Within PBE, monoclinic Pd3PtGe2Si2 (space group Pm) is found to have a ΔEf of -0.5 eV per atom.
Within r2SCAN+rVV10, the (0001) surface of hcp Ru (space group P63/mmc) (17.2 Å film) is found to have an electronic density of states near the Fermi level (within about 0.2 eV) of 0.926 states/eV per atom.
Zn substituting for Ga (site 1 of 3) in InGa3S4 (space group P3m1) (1 in 12) was studied in PBE+D3(BJ), where its a equals 3.683 Å, its c equals 15.41 Å, its mean distance between the dopant and its 4 nearest neighbours equals 2.367 Å and its relative change in mean atomic volume equals -0.745 %.
trigonal ordered PtS0.5SeTe0.5 (space group P3m1) was studied in LDA, where its electronic density of states near the Fermi level (within about 0.4 eV) equals 0.289 states/eV per atom.
Within r²SCAN, monoclinic Cd2HgTe3 (space group Pm) is found to have a volume of 35 Å³ per atom.
Within PBEsol, a (001)-oriented film of NiFe (thickness ≈ 9 Å, indexed as {10-10} in the underlying hexagonal cell, Mn substituted for the outermost Fe) is found to have a nearest-neighbor distance averaged over all atoms of 2.439 Å, a z_max − z_min of the atomic positions of 6.985 Å and a nearest-neighbor distance between a substituted site and the rest of the film of 2.439 Å.
Within PBEsol, substitutional O on the N site (O(N)) (site 1 of 2) in monoclinic HfZr2N3 (space group C2/m) (x_O = 16.7%) is found to have an a of 5.558 Å, a lattice constant b of 9.634 Å, a c of 5.560 Å, a mean distance between the dopant and its 6 nearest neighbours of 2.344 Å and a relative change in mean atomic volume of 0.251 %.
Within PBEsol, substitutional Cu on the Ni site (Cu(Ni)) in cubic ScNi2 (space group Fd-3m) (site fraction 1/16) is found to have a substitutional energy of 0.4 eV.
trigonal AgInSe2 (space group P3m1) was studied in LDA, where its wavenumber of the lowest-lying optical phonon at the Brillouin zone centre (negative if imaginary) equals 26.51 cm^-1.
orthorhombic CoNiB (space group Ima2) was studied in PBEsol, where its a equals 4.159 Å, its lattice constant b equals 4.917 Å and its c equals 4.922 Å.
Within PET-OMat-S (machine-learned potential), a (001)-oriented surface of orthorhombic PtSi (t_film = 5.9 Å) is found to have a surface energy σ of 1.2 J m-2.
A (001)-oriented surface of orthorhombic NbIrGe (space group Pnma) (t_film = 14.9 Å) was studied in PBE, where its nearest-neighbor distance averaged over all atoms equals 2.555 Å, its film thickness (nucleus to nucleus) equals 13.61 Å and its minimum interatomic distance equals 2.442 Å.
A (010)-oriented surface of m-Li2ZrO3 (t_film = 4.5 Å) was studied in BLYP, where its EA equals 2.6 eV.
A15 Nb3Ga was studied in optB88-vdW, where its electronic density of states near the Fermi level (within about 0.4 eV) equals 1.280 states/eV per atom.
A nanosheet of Mo3Se2S4 was studied in HSE06, where its VBM depth below vacuum equals 6.1 eV.
The (010) surface of PtPd2Ni3Si3 (space group Amm2) (5.3 Å film) was studied in PBE, where its nearest-neighbor distance averaged over all atoms equals 2.339 Å, its film thickness (nucleus to nucleus) equals 3.953 Å and its minimum interatomic distance equals 2.296 Å.